Simulation summary

formula, space group, system, expt., theory, result
Sr3GeN, No. 62, -, -, r2SCAN, D_calc 4.28 g cm⁻³; energy relative to competing phases 25 meV atom⁻¹; E_coh 3.49 eV atom⁻¹; electronic density of states at the Fermi level N(EF) 0.22 per eV per atom
LiAgAu2, No. 123, -, -, PBEsol, D_calc 13.34 g cm⁻³; electronic density of states at the Fermi level N(EF) 0.24 per eV per atom
CaTc2Si2, No. 139, -, -, r2SCAN, D_calc 5.58 g cm⁻³; E_coh 5.28 eV atom⁻¹; electronic density of states at the Fermi level N(EF) 0.488 per eV per atom
LuYC2OBr2, Cm, no spin, -, r2SCAN+rVV10, D_calc 5.51 g cm⁻³; E_coh 5.82 eV atom⁻¹
AgTcO3, No. 221, -, -, r2SCAN, D_calc 7.35 g cm⁻³; energy relative to competing phases 144 meV atom⁻¹; E_coh 4.62 eV atom⁻¹; electronic density of states at the Fermi level N(EF) 0.27 per eV per atom
YScSe2, No. 166, -, -, r2SCAN, D_calc 5.48 g cm⁻³; energy relative to competing phases 25 meV atom⁻¹; E_coh 5.20 eV atom⁻¹; electronic density of states at the Fermi level N(EF) 0.55 per eV per atom
Ra5Ba, No. 65, -, -, r2SCAN, D_calc 4.91 g cm⁻³; energy relative to competing phases 1 meV atom⁻¹; E_coh 1.56 eV atom⁻¹; electronic density of states at the Fermi level N(EF) 0.99 per eV per atom
Tl2O, P-3m1, -, "Tl2O (R-3m): cohesive energy = 2.69 eV per atom (heats of formation); Tl2O (rhombohedral, R-3m): density = 10.36 g/cm³", r2SCAN, D_calc 9.81 g cm⁻³; energy relative to competing phases -92 meV atom⁻¹; E_coh 3.00 eV atom⁻¹
Li3CaCu2, P6/mmm, -, -, PBEsol, D_calc 3.00 g cm⁻³; electronic density of states at the Fermi level N(EF) 0.41 per eV per atom
beta-thallium tellurite, -, -, -, r2SCAN, D_calc 7.56 g cm⁻³; energy relative to competing phases -21 meV atom⁻¹; E_coh 3.48 eV atom⁻¹
Na3Li3Sc2F12 garnet, -, -, -, r2SCAN, D_calc 2.78 g cm⁻³; energy relative to competing phases -4 meV atom⁻¹; E_coh 4.90 eV atom⁻¹
LuMn2Si2, No. 139, -, -, r2SCAN, D_calc 7.45 g cm⁻³; energy relative to competing phases -49 meV atom⁻¹; E_coh 4.64 eV atom⁻¹; electronic density of states at the Fermi level N(EF) 0.37 per eV per atom